According to DFT (LDA), Al2PtRh (#123) has an average DOS within approximately ±0.4 eV of the Fermi level of 0.292 states/eV per atom.